Computed values

crystal, symmetry, theory, result
AuPtZr, No. 63, DFT-r2SCAN, volume 18 Å³ per atom
MnLi7N4, No. 137, r²SCAN shifted to the HSE06 gap, calculated onset–gap separation (E_onset − E_gap) 0.24 eV; direct absorption onset at α = 10 μm⁻¹ 2.74 eV; 589 nm absorption coefficient due to k-conserving transitions 0.00 per μm; theoretical maximum power conversion efficiency of a 0.5 μm thick solar cell from direct absorption 9.3 %
Fe5Co3, Im-3m, DFT-r2SCAN, real part ε1 of the complex permittivity for 633 nm light -0.56; imaginary part of the dielectric constant at a wavelength of 633 nm 18
C16H16Au2Cl4CuN10, No. 12, r²SCAN+rVV10, N 2p electron count per atom (filled states) 3.6; mean energy of the filled nitrogen 2p states measured from the valence band edge -3.21 eV; H 1s electron count per atom (filled states) 0.6; mean energy of the filled hydrogen 1s states measured from the valence band edge -5.17 eV; Cl 3p electron count per atom (filled states) 5.4; mean energy of the filled chlorine 3p states measured from the valence band edge -1.69 eV
InSr2Ge, No. 11, DFT-r2SCAN, volume-normalized absorption cross section of a small nanosphere in water (400–700 nm) 15 μm²/μm³; volume-normalized absorption cross section of a small nanosphere in water (700–1350 nm) 5.3 μm²/μm³
NiCo3Si4, No. 146, DFT-r2SCAN, "plasma frequency ωp 3.22 eV; Fermi-surface rms average of vF 3.18 ×10⁵ m/s; ρλ 16.0 ×10⁻¹⁶ Ω m²; ħω_p,min 2.52 eV; maximum Drude plasma frequency 3.51 eV; product of resistivity and electron mean free path along the most favourable axis 13.6 ×10⁻¹⁶ Ω m²"
BiLaLi, No. 194, r²SCAN+rVV10, formation energy per atom -0.9 eV per atom
Sc2HfNiIr2Al3, Amm2, DFT-r2SCAN, average Sc Bader charge 1.60 e; average Hf Bader charge 1.68 e; average Ni Bader charge -3.12 e; average Ir Bader charge -2.97 e; average Al Bader charge 1.39 e
Sn2Ca6NSe, No. 225, r²SCAN+rVV10, Ca 3d partial density of states at the Fermi level per eV per Ca atom 0.34; Sn 5s partial density of states at the Fermi level per eV per Sn atom 0.007; Sn 5p partial density of states at the Fermi level per eV per Sn atom 1.73; N 2p partial density of states at the Fermi level per eV per N atom 0.053; Se 4p partial density of states at the Fermi level per eV per Se atom 0.053
Cd3(BO3)2, P-1, DFT-r2SCAN, "Eg (r2SCAN, no SOC) 2.21 eV"
La2Ag2In3, C2/m, DFT-r2SCAN, average La Bader charge 1.36 e; average Ag Bader charge -0.82 e; average In Bader charge -0.36 e
Mg14HfSb, Amm2, DFT-r2SCAN, magnitude of CQ(Sb) 178 MHz; frequency of the uppermost Sb NQR line 49.8 MHz